Simulation summary

Task: estimate the GFN1-xTB (tight binding) result for ZrSSe in P3m1 (remark: doubtful: it relaxed to a cell whose proportions differ from the given one's by over 8%).
Answer: density of states within about 0.4 eV of the Fermi level 0.585 states/eV per atom

Q: What does r2SCAN give for In2O3 in #152 (-0.5% biaxial strain in the (11-20) plane)?
A: The energy relative to the unstrained cell is 0.627 meV/atom and the mean in-plane stress, positive in tension is -1.356 GPa.

Q: What does B3PW91 give for rhombohedral KNbO3 in #160?
A: The calculated smallest direct gap is 4.971 eV.

Task: estimate the HSE06@PBE result for ordered Ga0.5Al0.5P0.5As0.5 in #156 (+0.5% biaxial strain in the (0001) plane).
Answer: calculated smallest direct gap 1.893 eV

Task: estimate the r2SCAN result for ordered Cd0.5Hg0.5S0.5Se0.5 in #25.
Answer: longest distance from S to its first shell of neighbours 2.586 Å

Q: What does PBE give for TiNb4C2N3 in #166 (at 5 GPa)?
A: The change in volume is -1.644 %.

Q: What does r2SCAN give for Ag6ZnSi in #25 (+1.5% biaxial strain in the (001) plane)?
A: The density of states within about 0.2 eV of the Fermi level is 0.233 states/eV per atom, the energy relative to the unstrained cell is 3.393 meV/atom and the mean in-plane stress, positive in tension is 2.145 GPa.

Task: estimate the Stillinger-Weber (force field) result for ordered Cd0.25Hg0.25Zn0.5Te in #160.
Answer: bulk modulus 48 GPa

Task: estimate the PBE0@PBE result for PbCd2SSe2 in #164 (+3.6% biaxial strain in the (0001) plane).
Answer: calculated smallest direct gap 1.772 eV

Task: estimate the PET-OMAD-S (machine-learned potential) result for a two-dimensional structure of TiSnSe4 (+0.75% biaxial strain in its plane).
Answer: energy relative to the unstrained cell 0.938 meV/atom and mean in-plane stress, positive in tension 0.505 N/m

Task: estimate the LDA result for Ru3NiSi8 in Cmmm.
Answer: volume 14 Å³ per atom

Q: What does PBE give for La4BiSb3 in #221?
A: The calculated band gap is 0.0 eV.

Q: What does MACE-MPA-0 (machine-learned potential) give for Zn3HgTe4 in Amm2 (Imm2 order)?
A: The formation energy is -0.4 eV per atom.

Task: estimate the WC result for ordered Mg0.25Zn0.75O in #38.
Answer: volume 12 Å³ per atom

Task: estimate the r2SCAN result for B2 TiRu (+1.6% biaxial strain in the (110) plane, other dimensions held).
Answer: lowest optical phonon at the zone centre (negative if imaginary) 207.2 cm⁻¹

Q: What does r2SCAN+rVV10 give for Ga2NAs in P3m1?
A: The density of states within about 0.2 eV of the Fermi level is 0.119 states/eV per atom.

Task: estimate the PBE result for ordered In0.25Ga0.25Al0.5Sb in #25 (at 1 GPa) (remark: doubtful).
Answer: mean electron effective mass 0.03 electron masses

Task: estimate the rev-vdW-DF2 result for SnPt3S4Se4 in #10 (remark: doubtful: it includes the strain energy of another functional's geometry).
Answer: formation energy -0.4 eV per atom

Q: What does PBE give for Al4Cr3C6 in #166 (on the lattice of Al4Ta3C6)?
A: The mean distance to the nearest neighbour is 2.069 Å and the mean distance from the Cr site to its 6 nearest neighbours is 2.224 Å.

Q: What does PBEsol give for NaLiTi2O4 in C2/m (-1% biaxial strain in the (001) plane)?
A: The lattice constant a is 10.50 Å, the lattice constant b is 2.891 Å, the lattice constant c is 5.095 Å, the density is 4.120 g/cm³, the mean distance to the nearest neighbour is 2.067 Å and the shortest distance from O to its first shell of neighbours is 2.021 Å.

Task: estimate the r2SCAN result for rutile-type ZnF2.
Answer: mean electron effective mass 0.45 electron masses

Q: What does PBEsol+D3(BJ) give for ordered In0.75Ga0.25Se0.5S0.5 in #160?
A: The mean electron effective mass is 0.13 electron masses.

Task: estimate the GW (G0W0@PBE) result for LaYO3 in #156.
Answer: calculated smallest direct gap 5.940 eV

Q: What does SCAN give for alpha-B?
A: The calculated smallest direct gap is 2.038 eV.
Measurements on B (amorphous) find a smallest direct gap of 1.38 eV (film, from spectral dependence of imaginary permittivity, optical constants).

Q: What does r2SCAN give for ordered W0.5Mo0.5Al5 in #149?
A: The density of states within about 0.4 eV of the Fermi level is 0.176 states/eV per atom.

Task: estimate the PBE result for Mn3Co5 in #229.
Answer: net magnetic moment 2.1 μB per atom

Q: What does PBEsol give for K2W3O9 in #164?
A: The lattice constant a is 5.493 Å, the lattice constant c is 6.732 Å, the density is 7.304 g/cm³, the mean distance to the nearest neighbour is 2.050 Å, the shortest distance from O to its first shell of neighbours is 1.929 Å and the longest distance from O to its first shell of neighbours is 1.956 Å.

Q: What does PET-OMat-S (machine-learned potential) give for Ca3Mn2O8 in #166?
A: The lowest optical phonon at the zone centre (negative if imaginary) is -116.0 cm⁻¹.

Q: What does SevenNet-0 (machine-learned potential) give for HfZrSnS6 in #156?
A: The formation energy is -1.0 eV per atom.

Q: What does PBE give for ordered InP0.5Sb0.5 in #160?
A: The lattice constant a is 4.449 Å, the lattice constant c is 21.91 Å, the density is 5.070 g/cm³, the mean distance to the nearest neighbour is 2.659 Å, the shortest distance from Sb to its first shell of neighbours is 2.795 Å and the longest distance from Sb to its first shell of neighbours is 2.866 Å.

Q: What does PBEsol give for BaSrHfSnO6 in #131 (-3% biaxial strain in the (001) plane)?
A: The energy relative to the unstrained cell is 32.64 meV/atom and the mean in-plane stress, positive in tension is -13.12 GPa.

Task: estimate the PBE result for Ru5Pt3Ag2 in #65.
Answer: density of states within about 0.2 eV of the Fermi level 1.461 states/eV per atom, spin polarisation near the Fermi level 0.22 % and largest spin moment on one atom 0.355 μB